Calculated properties

DFT (r2SCAN) predicts that Ba8Pd3Cu [R-3m] has a cell length a of 9.268 angstrom and a lattice constant c of 22.77 angstrom. v2-sregTM gives a (11-20)-oriented trigonal Rb2MgFeH6 surface [P-3m1] (6.0 Å slab) a calculated energy band gap of 0.95 eV. DFT (r2SCAN) gives In_Zn in zinc metasilicate ilmenite (sublattice concentration 1/8) an energy of substitution of 2.91 eV. DFT (r2SCAN) gives tetragonal Ti2NbAl5 [I4/mmm] a cell length a of 3.933 angstrom, a lattice constant c of 16.41 angstrom, a theoretical density of 4.232 g/cc, an average nearest-neighbor distance of 2.759 angstrom and a smallest interatomic separation of 2.751 angstrom. DFT-PBEsol gives a (11-20)-oriented rhombohedral MgYPt4Al2 surface [R-3m] (8.6 Å slab) a work function of 4.43 eV. hybrid DFT (HSE06) gives hexagonal CsRbNaAs [P6_3mc] a calculated energy band gap of 0.71 eV. hybrid DFT (HSE06) predicts that the (11-20) surface of Rb2MnHgCl6 [R-3] (10.9 Å film) (remark: not the ground state) has a maximum atom-resolved spin moment of 4.535 μB. r2SCAN+rVV10+SOC gives a freestanding sheet of monoclinic TiPtSe4 [C2/m] (number of layers: 1) a calculated energy band gap of 0.62 eV. hybrid DFT (HSE06) gives a slab cut parallel to the (100) plane of Y2Ge3N4O3 (~8 Å thick, indexed on the ordered crystal's axes) a calculated energy band gap of 1.90 eV. MGGAC predicts that a (10-10)-oriented trigonal Y2ZrZn3 surface [P-3m1] (4.2 Å slab) has a work function of 3.13 eV. DFT (r2SCAN) predicts that the (010) surface of Mg2Ta2O7 [P-1] (10.3 Å film) has a surface energy per unit area of 1.00 J/m2. DFT-PBEsol gives S_O (next to 2 Cu) in orthorhombic LuCuO3 [Pnma] (sublattice concentration 1/24) a calculated maximum gap around the Fermi energy of 0.278 eV and a calculated electronic gap between occupied and empty levels of 0.278 eV. PET-MAD-S 1.6 (machine-learned potential) gives neutral In_La in orthorhombic LaInPo2 [Amm2] (24-site supercell, all Δμ = 0 relative to the elemental phases) a defect formation energy of 3.62 eV. DFT (r2SCAN) predicts that a (010)-oriented monoclinic Y2Fe2CSn2 surface [C2/m] (8.1 Å slab) (remark: doubtful) has a work function of 4.10 eV. hybrid DFT (HSE06) gives a (100)-oriented monoclinic BiAs3Se6 surface [P2_1/m] (21.9 Å slab) (remark: doubtful: it includes the strain energy of another functional's geometry) a surface energy per unit area of 0.16 J/m2. HISS predicts that the (111) surface of vacancy-ordered double perovskite K2TiCl6 [Fm-3m] (22.5 Å film) has a calculated energy band gap of 4.17 eV. DFT-PBEsol predicts that Sc6FeZn5 [Immm] has an average volume per atom of 17.3 Å3/atom. DFT-PBEsol predicts that La2SeS3 [Imm2] has a hole effective mass (harmonic mean over directions) of 0.644 m0 and a mixing enthalpy with respect to Immm LaSe2 and Immm LaS2 of -15.43 meV/atom. DFT-PBEsol gives a (110)-oriented orthorhombic K3NbO2S2 surface [Fmm2] (10.3 Å slab) a calculated lowest direct bandgap of 2.649 eV. SOGGA11 predicts that Nb_W (7-fold site) in orthorhombic MoW2O8 [Amm2] (sublattice concentration 1/6) has a mean density of states in a window of roughly ±0.4 eV centred on EF of 0.222 states/eV per atom. MEAM (force field) gives a (10-11)-oriented rhombohedral manganese surface [R-3m] (10.6 Å slab) a surface energy per unit area of 1.38 J/m2. DFT-PBEsol gives Fe_Ge in orthorhombic Ga2GeO5 [Pnnm] (sublattice concentration 1/4) a total spin moment per cell of 4 μB and a maximum atom-resolved spin moment of 2.837 μB. PBEsol+DMFT gives a neutral F interstitial in MnO2 [Fd-3m] (24-atom cell) (remark: not the ground state) a largest paramagnetic-state d-shell local moment at long times of 2.953 μB and a largest equal-time local magnetic moment of any d shell of 3.152 μB. DFT (r2SCAN) predicts that YCoSn [Pnma] has a cell length a of 7.311 angstrom, a length of lattice vector b of 4.533 angstrom, a lattice constant c of 7.274 angstrom, a theoretical density of 7.345 g/cc, an average nearest-neighbor distance of 2.681 angstrom and a smallest interatomic separation of 2.589 angstrom.